Simulation summary

GGA-PBEsol run on CoPd2Zn (space group P4mm) (remark: without LO-TO splitting) finished: maximum zone-center phonon frequency (no LO-TO splitting) = 256 cm⁻¹
TASK run on CsRbPb2Br6 (space group P4/mmm), [110], [001] shear strain component = +2.4% finished: calculated lowest direct band-gap energy E_dir = 3.038 eV